Computed values

At the PBEsol level, the tetragonal hafnium dihydride(1 0 0) surface (slab thickness = 5.2 Å) shows a slab thickness d between the centres of the outermost atoms of 3.524 Å and a minimum interatomic distance of 1.885 Å.
According to PBE, the rutile-type magnesium hydride(0 0 1) surface (slab thickness = 6.0 Å) has a slab thickness d between the centres of the outermost atoms of 4.768 Å and a minimum interatomic distance of 1.835 Å.
According to PBE, the (11-20) surface of ScH2Cl (P6/mmm) (7.1 Å film) has a slab thickness d between the centres of the outermost atoms of 6.205 Å and a minimum interatomic distance of 1.910 Å.
At the PBE level, the (111) surface of fluorite-type LuH2 (Fm-3m) (11.6 Å film) shows a slab thickness d between the centres of the outermost atoms of 10.39 Å and a minimum interatomic distance of 2.093 Å.
According to PBEsol, the cubic CsKMnH6(1 1 0) surface (F-43m, #216) (slab thickness = 6.0 Å) has a slab thickness d between the centres of the outermost atoms of 4.647 Å and a minimum interatomic distance of 1.635 Å.
According to LDA, the monoclinic ordered Sn0.5Ge0.5Te(0 1 0) surface (Cm, #8) (slab thickness = 6.4 Å) has a slab thickness d between the centres of the outermost atoms of 4.252 Å and a minimum interatomic distance of 2.558 Å.
At the PBE level, the (111) surface of δ-TiH2 (Fm-3m) (7.7 Å film) shows a slab thickness d between the centres of the outermost atoms of 6.868 Å and a minimum interatomic distance of 1.907 Å.
According to r2SCAN, the rock-salt lithium chloride(1 1 0) surface (Fm-3m, #225) (slab thickness = 7.2 Å) has a slab thickness d between the centres of the outermost atoms of 5.517 Å.
According to r2SCAN, the zinc-blende TlBi(1 1 0) surface (slab thickness = 19.4 Å) has a slab thickness d between the centres of the outermost atoms of 17.54 Å and a minimum interatomic distance of 2.963 Å.
At the PBE level, the rhombohedral LiAgH3(11-20) surface (R3c, #161) (slab thickness = 10.0 Å) shows a slab thickness d between the centres of the outermost atoms of 9.839 Å and a minimum interatomic distance of 1.687 Å.
According to PBEsol, the bcc potassium(1 1 0) surface (slab thickness = 11.1 Å) has a slab thickness d between the centres of the outermost atoms of 7.344 Å.
According to LDA, the orthorhombic HInO2(1 0 0) surface (Pmn21, #31) (slab thickness = 9.8 Å) has a slab thickness d between the centres of the outermost atoms of 8.414 Å.
According to r2SCAN, the (001) surface of NaO3Br (P213) (6.7 Å film) has a slab thickness d between the centres of the outermost atoms of 6.023 Å.
At the PBEsol level, the pyrite-type HAlO2(0 0 1) surface (slab thickness = 11.9 Å) shows a slab thickness d between the centres of the outermost atoms of 10.93 Å and a minimum interatomic distance of 1.015 Å.
According to PBEsol, the NaCl-type potassium hydride(1 1 0) surface (slab thickness = 7.9 Å) has a slab thickness d between the centres of the outermost atoms of 5.773 Å and a minimum interatomic distance of 2.666 Å.
According to PBEsol, the tetragonal Na2HF(1 1 0) surface (P4/mmm, #123) (slab thickness = 4.7 Å) has a slab thickness d between the centres of the outermost atoms of 2.492 Å and a minimum interatomic distance of 2.296 Å.
At the PBEsol level, the tetragonal K2PtH4(1 0 0) surface (I4/mmm, #139) (slab thickness = 14.2 Å) shows a slab thickness d between the centres of the outermost atoms of 13.51 Å and a minimum interatomic distance of 1.639 Å.
At the r2SCAN level, the tetragonal LaSH(1 0 0) surface (P4/nmm, #129) (slab thickness = 4.1 Å) shows a slab thickness d between the centres of the outermost atoms of 2.565 Å and a minimum interatomic distance of 2.412 Å.
At the PBE level, the cuprite cuprous oxide(1 1 1) surface (slab thickness = 9.9 Å) (remark: doubtful) shows a slab thickness d between the centres of the outermost atoms of 8.877 Å.
According to r2SCAN, the rock-salt sodium hydride(1 1 0) surface (slab thickness = 6.8 Å) has a slab thickness d between the centres of the outermost atoms of 4.931 Å and a minimum interatomic distance of 2.278 Å.
According to PBEsol, the α-HGaO2(0 1 0) surface (Pnma, #62) (slab thickness = 4.5 Å) has a slab thickness d between the centres of the outermost atoms of 5.312 Å and a minimum interatomic distance of 0.996 Å.
According to PBEsol, the α-quartz germanium dioxide(0001) surface (slab thickness = 13.3 Å) has a slab thickness d between the centres of the outermost atoms of 10.79 Å.
According to r2SCAN, the (1 1 0) facet of tetragonal Li4NH (lithium nitride hydride) (I41/a, #88) (slab thickness = 8.5 Å) has a slab thickness d between the centres of the outermost atoms of 7.229 Å and a minimum interatomic distance of 1.855 Å.
At the PBEsol level, the trigonal Sr2PH(11-20) surface (P3m1, #156) (slab thickness = 4.4 Å) shows a slab thickness d between the centres of the outermost atoms of 2.351 Å and a minimum interatomic distance of 2.433 Å.
At the PBEsol level, the (111) surface of Ca2OsH6 (Fm-3m) (4.1 Å film) shows a slab thickness d between the centres of the outermost atoms of 2.054 Å and a minimum interatomic distance of 1.722 Å.
According to PBEsol, the (110) surface of Rb4HCl3 (P4/mmm) (6.5 Å film) has a slab thickness d between the centres of the outermost atoms of 3.279 Å and a minimum interatomic distance of 2.830 Å.
At the PBE level, the (11-20) surface of HfTiH4 (R-3m) (9.9 Å film) shows a slab thickness d between the centres of the outermost atoms of 8.454 Å and a minimum interatomic distance of 1.814 Å.
At the PBE level, the (010) surface of TaVH (Fdd2) (4.5 Å film) shows a slab thickness d between the centres of the outermost atoms of 3.923 Å and a minimum interatomic distance of 1.864 Å.
At the PBEsol level, the monoclinic La4N3H3(1 0 0) surface (P2/m, #10) (slab thickness = 6.0 Å) shows a slab thickness d between the centres of the outermost atoms of 4.128 Å and a minimum interatomic distance of 2.178 Å.
At the PBE level, the (11-20) surface of CsRbH2 (R-3m) (6.6 Å film) shows a slab thickness d between the centres of the outermost atoms of 4.448 Å and a minimum interatomic distance of 2.962 Å.
At the r2SCAN level, the tetragonal Li4PH(0 0 1) surface (I41/a, #88) (slab thickness = 9.0 Å) shows a slab thickness d between the centres of the outermost atoms of 7.614 Å and a minimum interatomic distance of 1.810 Å.
At the PBE level, the tetragonal Rb5H4Cl(0 0 1) surface (I4/mmm, #139) (slab thickness = 6.2 Å) shows a slab thickness d between the centres of the outermost atoms of 3.663 Å and a minimum interatomic distance of 2.832 Å.